hexagonal Co2AsTe2 (#194), freestanding sheet, N = 3 layers by r²SCAN+rVV10 => work function 4.82 eV